Calculated properties

transition-state theory on r2SCAN-D4//PBE0-D3(BJ) gives the gas-phase reaction Ti(OEt)4 + NH3 → Ti(NH2)(OEt)3 + EtOH (remark: not checked against measurements; the saddle lies below the separated products; the barrier from the reactants' complex may be much higher) a decadic logarithm of the rate per molecule (s⁻¹) at T = 200 °C with 100 Pa of the co-reactant of -3.4, a decadic logarithm of the rate per molecule (s⁻¹) at T = 300 °C with 100 Pa of the co-reactant of -2.4 and a decadic logarithm of the rate per molecule (s⁻¹) at T = 400 °C with 100 Pa of the co-reactant of -1.6.

transition-state theory on r2SCAN-D4//PBE0-D3(BJ) gives the gas-phase reaction In(OMe)3 + H2S → In(OMe)2(SH) + MeOH (remark: not checked against measurements; the reactants first form a complex; the barrier from the reactants' complex may be much higher) a decadic logarithm of the rate per molecule (s⁻¹) at T = 400 °C with 100 Pa of the co-reactant of 6.5.

transition-state theory on CCSD(T)//PBE0-D3(BJ) predicts that the gas-phase reaction Ir(EtCp)(CO)2 + NH3 → Ir(NH2)(CO)2 + EtCpH (remark: not checked against measurements; the saddle lies below the separated products; the barrier from the reactants' complex may be much higher) has a decadic logarithm of the rate per molecule (s⁻¹) at T = 200 °C with 100 Pa of the co-reactant of -11.4, a decadic logarithm of the rate per molecule (s⁻¹) at T = 300 °C with 100 Pa of the co-reactant of -9.1 and a decadic logarithm of the rate per molecule (s⁻¹) at T = 400 °C with 100 Pa of the co-reactant of -7.5.

transition-state theory on r2SCAN-D4//PBE0-D3(BJ) gives the gas-phase reaction SiHMe(OEt)2 + HF → SiMeF(OEt)2 + H2 (remark: not checked against measurements; the barrier from the reactants' complex may be much higher) a decadic logarithm of the rate per molecule (s⁻¹) at T = 200 °C with 100 Pa of the co-reactant of -6.4, a decadic logarithm of the rate per molecule (s⁻¹) at T = 300 °C with 100 Pa of the co-reactant of -4.9 and a decadic logarithm of the rate per molecule (s⁻¹) at T = 400 °C with 100 Pa of the co-reactant of -3.8.

transition-state theory on PBE0-D3(BJ) predicts that the gas-phase reaction SnMe4 + H2O → SnMe3(OH) + CH4 (remark: not checked against measurements; the barrier from the reactants' complex may be much higher) has a decadic logarithm of the rate per molecule (s⁻¹) at T = 200 °C with 100 Pa of the co-reactant of -11.5, a decadic logarithm of the rate per molecule (s⁻¹) at T = 300 °C with 100 Pa of the co-reactant of -8.8 and a decadic logarithm of the rate per molecule (s⁻¹) at T = 400 °C with 100 Pa of the co-reactant of -6.9.

transition-state theory on ωB97M(2)//PBE0-D3(BJ) gives the gas-phase reaction Mo(NtBu)2(NMe2)2 + HF → Mo(NtBu)2F(NMe2) + HNMe2 (remark: not checked against measurements; the reactants first form a complex; the barrier from the reactants' complex may be much higher) a decadic logarithm of the rate per molecule (s⁻¹) at T = 200 °C with 100 Pa of the co-reactant of 5.0, a decadic logarithm of the rate per molecule (s⁻¹) at T = 300 °C with 100 Pa of the co-reactant of 4.5 and a decadic logarithm of the rate per molecule (s⁻¹) at T = 400 °C with 100 Pa of the co-reactant of 4.2.

transition-state theory on PBE0-D3(BJ) predicts that the gas-phase reaction Ni(acac)2 + HF → NiF(acac) + Hacac (acac: acetylacetonato) (remark: not checked against measurements; the saddle lies below the separated products; a ground state's spin is unsure; the products need a change of spin; the barrier from the reactants' complex may be much higher) has a decadic logarithm of the rate per molecule (s⁻¹) at T = 200 °C with 100 Pa of the co-reactant of 0.1, a decadic logarithm of the rate per molecule (s⁻¹) at T = 300 °C with 100 Pa of the co-reactant of 0.6 and a decadic logarithm of the rate per molecule (s⁻¹) at T = 400 °C with 100 Pa of the co-reactant of 1.0.

transition-state theory on CCSD(T)//PBE0-D3(BJ) predicts that the gas-phase reaction TaCl5 + H2S → TaCl4(SH) + HCl (remark: not checked against measurements; the barrier from the reactants' complex may be much higher) has a decadic logarithm of the rate per molecule (s⁻¹) at T = 200 °C with 100 Pa of the co-reactant of -0.8, a decadic logarithm of the rate per molecule (s⁻¹) at T = 300 °C with 100 Pa of the co-reactant of -0.2 and a decadic logarithm of the rate per molecule (s⁻¹) at T = 400 °C with 100 Pa of the co-reactant of 0.3.

transition-state theory on ωB97M-V//PBE0-D3(BJ) gives the gas-phase reaction SiMe3(OMe) + HF → SiMe3F + MeOH (remark: not checked against measurements; the barrier from the reactants' complex may be much higher) a decadic logarithm of the rate per molecule (s⁻¹) at T = 200 °C with 100 Pa of the co-reactant of -5.2, a decadic logarithm of the rate per molecule (s⁻¹) at T = 300 °C with 100 Pa of the co-reactant of -3.9 and a decadic logarithm of the rate per molecule (s⁻¹) at T = 400 °C with 100 Pa of the co-reactant of -3.0.

transition-state theory on ωB97M-V//PBE0-D3(BJ) predicts that the gas-phase reaction GeCp2 + H2O → GeCp(OH) + CpH (remark: not checked against measurements; the barrier from the reactants' complex may be much higher) has a decadic logarithm of the rate per molecule (s⁻¹) at T = 200 °C with 100 Pa of the co-reactant of -4.0, a decadic logarithm of the rate per molecule (s⁻¹) at T = 300 °C with 100 Pa of the co-reactant of -3.0 and a decadic logarithm of the rate per molecule (s⁻¹) at T = 400 °C with 100 Pa of the co-reactant of -2.2.

transition-state theory on ωB97M-V//PBE0-D3(BJ) gives the gas-phase reaction InMe2(dmp) + NH3 → InMe2(NH2) + NMe2Pr (dmp: 3-dimethylaminopropyl) (remark: not checked against measurements; the barrier from the reactants' complex may be much higher) a decadic logarithm of the rate per molecule (s⁻¹) at T = 200 °C with 100 Pa of the co-reactant of -10.4, a decadic logarithm of the rate per molecule (s⁻¹) at T = 300 °C with 100 Pa of the co-reactant of -8.2 and a decadic logarithm of the rate per molecule (s⁻¹) at T = 400 °C with 100 Pa of the co-reactant of -6.6.

transition-state theory on r2SCAN-D4//PBE0-D3(BJ) gives the gas-phase reaction RhI3 + NH3 → RhI2(NH2) + HI (remark: not checked against measurements; the saddle lies below the separated products; a ground state's spin is unsure; the barrier from the reactants' complex may be much higher) a decadic logarithm of the rate per molecule (s⁻¹) at T = 200 °C with 100 Pa of the co-reactant of -3.7, a decadic logarithm of the rate per molecule (s⁻¹) at T = 300 °C with 100 Pa of the co-reactant of -2.5 and a decadic logarithm of the rate per molecule (s⁻¹) at T = 400 °C with 100 Pa of the co-reactant of -1.6.

transition-state theory on CCSD(T)//PBE0-D3(BJ) gives the gas-phase reaction SiH3(NEt2) + NH3 → SiH3(NH2) + HNEt2 (remark: not checked against measurements; the barrier from the reactants' complex may be much higher) a decadic logarithm of the rate per molecule (s⁻¹) at T = 200 °C with 100 Pa of the co-reactant of -11.1, a decadic logarithm of the rate per molecule (s⁻¹) at T = 300 °C with 100 Pa of the co-reactant of -8.9 and a decadic logarithm of the rate per molecule (s⁻¹) at T = 400 °C with 100 Pa of the co-reactant of -7.3.

transition-state theory on ωB97M-V//PBE0-D3(BJ) predicts that the gas-phase reaction Ba(dmap)2 + H2O → Ba(OH)(dmap) + Hdmap (dmap: 1-dimethylamino-2-propoxo) (remark: not checked against measurements; the saddle lies below the separated products; the reactants first form a complex; the barrier from the reactants' complex may be much higher) has a decadic logarithm of the rate per molecule (s⁻¹) at T = 200 °C with 100 Pa of the co-reactant of 5.6 and a decadic logarithm of the rate per molecule (s⁻¹) at T = 300 °C with 100 Pa of the co-reactant of 6.4.

transition-state theory on ωB97M-V//PBE0-D3(BJ) predicts that the gas-phase reaction SiH2(NMe2)2 + NH3 → SiH2(NH2)(NMe2) + HNMe2 (remark: not checked against measurements; the barrier from the reactants' complex may be much higher) has a decadic logarithm of the rate per molecule (s⁻¹) at T = 200 °C with 100 Pa of the co-reactant of -10.3, a decadic logarithm of the rate per molecule (s⁻¹) at T = 300 °C with 100 Pa of the co-reactant of -8.2 and a decadic logarithm of the rate per molecule (s⁻¹) at T = 400 °C with 100 Pa of the co-reactant of -6.7.

transition-state theory on PBE0-D3(BJ) gives the gas-phase reaction Zn(NEtMe)2 + H2S → Zn(NEtMe)(SH) + HNEtMe (remark: not checked against measurements; the reactants first form a complex; the barrier from the reactants' complex may be much higher) a decadic logarithm of the rate per molecule (s⁻¹) at T = 200 °C with 100 Pa of the co-reactant of 4.4, a decadic logarithm of the rate per molecule (s⁻¹) at T = 300 °C with 100 Pa of the co-reactant of 4.0 and a decadic logarithm of the rate per molecule (s⁻¹) at T = 400 °C with 100 Pa of the co-reactant of 3.7.

transition-state theory on r2SCAN-D4//PBE0-D3(BJ) predicts that the gas-phase reaction TaEt5 + HF → TaEt4F + C2H6 (remark: not checked against measurements; the reactants first form a complex; the barrier from the reactants' complex may be much higher) has a decadic logarithm of the rate per molecule (s⁻¹) at T = 200 °C with 100 Pa of the co-reactant of 4.1, a decadic logarithm of the rate per molecule (s⁻¹) at T = 300 °C with 100 Pa of the co-reactant of 3.7 and a decadic logarithm of the rate per molecule (s⁻¹) at T = 400 °C with 100 Pa of the co-reactant of 3.5.

transition-state theory on r2SCAN-D4//PBE0-D3(BJ) gives the gas-phase reaction PH2(tBu) + HF → PH2F + isobutane (remark: not checked against measurements; the barrier from the reactants' complex may be much higher) a decadic logarithm of the rate per molecule (s⁻¹) at T = 200 °C with 100 Pa of the co-reactant of -23.2, a decadic logarithm of the rate per molecule (s⁻¹) at T = 300 °C with 100 Pa of the co-reactant of -18.6 and a decadic logarithm of the rate per molecule (s⁻¹) at T = 400 °C with 100 Pa of the co-reactant of -15.4.

transition-state theory on ωB97M-V//PBE0-D3(BJ) predicts that the gas-phase reaction Sn(hmds)2 + H2O → Sn(hmds)(OH) + SiMe3(NHSiMe3) (hmds: bis(trimethylsilyl)amido) (remark: not checked against measurements; the reactants first form a complex; the barrier from the reactants' complex may be much higher) has a decadic logarithm of the rate per molecule (s⁻¹) at T = 200 °C with 100 Pa of the co-reactant of 3.1, a decadic logarithm of the rate per molecule (s⁻¹) at T = 300 °C with 100 Pa of the co-reactant of 2.8 and a decadic logarithm of the rate per molecule (s⁻¹) at T = 400 °C with 100 Pa of the co-reactant of 2.7.

transition-state theory on r2SCAN-D4//ωB97M-V gives the gas-phase reaction SbI3 + NH3 → SbI2(NH2) + HI (remark: not checked against measurements; the saddle lies below the separated products; the barrier from the reactants' complex may be much higher) a decadic logarithm of the rate per molecule (s⁻¹) at T = 200 °C with 100 Pa of the co-reactant of -4.0, a decadic logarithm of the rate per molecule (s⁻¹) at T = 300 °C with 100 Pa of the co-reactant of -2.8 and a decadic logarithm of the rate per molecule (s⁻¹) at T = 400 °C with 100 Pa of the co-reactant of -1.9.

transition-state theory on r2SCAN-D4//PBE0-D3(BJ) predicts that the gas-phase reaction AuMe3(PMe3) + H2O → AuMe2(OH)(PMe3) + CH4 (remark: not checked against measurements; the barrier from the reactants' complex may be much higher) has a decadic logarithm of the rate per molecule (s⁻¹) at T = 200 °C with 100 Pa of the co-reactant of -10.3, a decadic logarithm of the rate per molecule (s⁻¹) at T = 300 °C with 100 Pa of the co-reactant of -8.0 and a decadic logarithm of the rate per molecule (s⁻¹) at T = 400 °C with 100 Pa of the co-reactant of -6.4.

transition-state theory on r2SCAN-D4//PBE0-D3(BJ) predicts that the gas-phase reaction IrCp(C2H4)2 + NH3 → Ir(NH2)(C2H4)2 + CpH (remark: not checked against measurements; the saddle lies below the separated products; the barrier from the reactants' complex may be much higher) has a decadic logarithm of the rate per molecule (s⁻¹) at T = 200 °C with 100 Pa of the co-reactant of -13.6, a decadic logarithm of the rate per molecule (s⁻¹) at T = 300 °C with 100 Pa of the co-reactant of -9.7 and a decadic logarithm of the rate per molecule (s⁻¹) at T = 400 °C with 100 Pa of the co-reactant of -8.0.

transition-state theory on CCSD(T)//PBE0-D3(BJ) predicts that the gas-phase reaction ZrCp2Me2 + HF → ZrCp2MeF + CH4 (remark: not checked against measurements; the reactants first form a complex; the barrier from the reactants' complex may be much higher) has a decadic logarithm of the rate per molecule (s⁻¹) at T = 200 °C with 100 Pa of the co-reactant of 2.4, a decadic logarithm of the rate per molecule (s⁻¹) at T = 300 °C with 100 Pa of the co-reactant of 2.4 and a decadic logarithm of the rate per molecule (s⁻¹) at T = 400 °C with 100 Pa of the co-reactant of 2.4.

transition-state theory on CCSD(T)//PBE0-D3(BJ) predicts that the gas-phase reaction RuCp(dmpd) + NH3 → Ru(dmpd)(NH2) + CpH (dmpd: 2,4-dimethylpentadienyl) (remark: not checked against measurements; the saddle lies below the separated products; the barrier from the reactants' complex may be much higher) has a decadic logarithm of the rate per molecule (s⁻¹) at T = 200 °C with 100 Pa of the co-reactant of -19.6, a decadic logarithm of the rate per molecule (s⁻¹) at T = 300 °C with 100 Pa of the co-reactant of -15.9 and a decadic logarithm of the rate per molecule (s⁻¹) at T = 400 °C with 100 Pa of the co-reactant of -13.2.

transition-state theory on ωB97M(2)//PBE0-D3(BJ) predicts that the gas-phase reaction TaMe5 + HF → TaMe4F + CH4 (remark: not checked against measurements; the reactants first form a complex; the barrier from the reactants' complex may be much higher) has a decadic logarithm of the rate per molecule (s⁻¹) at T = 200 °C with 100 Pa of the co-reactant of 3.5, a decadic logarithm of the rate per molecule (s⁻¹) at T = 300 °C with 100 Pa of the co-reactant of 3.4 and a decadic logarithm of the rate per molecule (s⁻¹) at T = 400 °C with 100 Pa of the co-reactant of 3.3.

transition-state theory on ωB97M-V//PBE0-D3(BJ) predicts that the gas-phase reaction SiH2(NHtBu)2 + H2O → SiH2(NHtBu)(OH) + tBuNH2 (remark: not checked against measurements; the barrier from the reactants' complex may be much higher) has a decadic logarithm of the rate per molecule (s⁻¹) at T = 200 °C with 100 Pa of the co-reactant of -6.4, a decadic logarithm of the rate per molecule (s⁻¹) at T = 300 °C with 100 Pa of the co-reactant of -4.9 and a decadic logarithm of the rate per molecule (s⁻¹) at T = 400 °C with 100 Pa of the co-reactant of -3.9.

transition-state theory on CCSD(T)//PBE0-D3(BJ) predicts that the gas-phase reaction Sr(dmap)2 + H2O → Sr(OH)(dmap) + Hdmap (dmap: 1-dimethylamino-2-propoxo) (remark: not checked against measurements; the saddle lies below the separated products; the reactants first form a complex; the barrier from the reactants' complex may be much higher) has a decadic logarithm of the rate per molecule (s⁻¹) at T = 200 °C with 100 Pa of the co-reactant of 4.1, a decadic logarithm of the rate per molecule (s⁻¹) at T = 300 °C with 100 Pa of the co-reactant of 5.2 and a decadic logarithm of the rate per molecule (s⁻¹) at T = 400 °C with 100 Pa of the co-reactant of 5.9.

transition-state theory on PBE0-D3(BJ) predicts that the gas-phase reaction Sc(NMe2)3 + NH3 → Sc(NH2)(NMe2)2 + HNMe2 (remark: not checked against measurements; the saddle lies below the separated products; the reactants first form a complex; the barrier from the reactants' complex may be much higher; at the collision or kT/h limit) has a decadic logarithm of the rate per molecule (s⁻¹) at T = 400 °C with 100 Pa of the co-reactant of 6.9.

transition-state theory on PBE0-D3(BJ) predicts that the gas-phase reaction Mg(EtCp)2 + HF → Mg(EtCp)F + EtCpH (remark: not checked against measurements; the saddle lies below the separated products; the reactants first form a complex; the barrier from the reactants' complex may be much higher) has a decadic logarithm of the rate per molecule (s⁻¹) at T = 200 °C with 100 Pa of the co-reactant of 6.8, a decadic logarithm of the rate per molecule (s⁻¹) at T = 300 °C with 100 Pa of the co-reactant of 6.1 and a decadic logarithm of the rate per molecule (s⁻¹) at T = 400 °C with 100 Pa of the co-reactant of 5.6.

transition-state theory on r2SCAN-D4//PBE0-D3(BJ) gives the gas-phase reaction Y(Me-amd)3 + H2O → Y(OH)(Me-amd)2 + HMe-amd (Me-amd: N,N'-dimethylacetamidinato) (remark: not checked against measurements; the saddle lies below the separated products; the reactants first form a complex; the barrier from the reactants' complex may be much higher; at the collision or kT/h limit) a decadic logarithm of the rate per molecule (s⁻¹) at T = 200 °C with 100 Pa of the co-reactant of 7.0 and a decadic logarithm of the rate per molecule (s⁻¹) at T = 300 °C with 100 Pa of the co-reactant of 6.9.

transition-state theory on r2SCAN-D4//PBE0-D3(BJ) predicts that the gas-phase reaction MoO2Br2 + SiH4 → MoO2HBr + SiH3Br (remark: not checked against measurements) has a decadic logarithm of the rate per molecule (s⁻¹) at T = 200 °C with 100 Pa of the co-reactant of -9.1, a decadic logarithm of the rate per molecule (s⁻¹) at T = 300 °C with 100 Pa of the co-reactant of -7.0 and a decadic logarithm of the rate per molecule (s⁻¹) at T = 400 °C with 100 Pa of the co-reactant of -5.5.

transition-state theory on ωB97M-V//PBE0-D3(BJ) predicts that the gas-phase reaction W(NtBu)2(NMe2)2 + NH3 → W(NtBu)2(NH2)(NMe2) + HNMe2 (remark: not checked against measurements; the barrier from the reactants' complex may be much higher) has a decadic logarithm of the rate per molecule (s⁻¹) at T = 200 °C with 100 Pa of the co-reactant of -4.6, a decadic logarithm of the rate per molecule (s⁻¹) at T = 300 °C with 100 Pa of the co-reactant of -3.5 and a decadic logarithm of the rate per molecule (s⁻¹) at T = 400 °C with 100 Pa of the co-reactant of -2.7.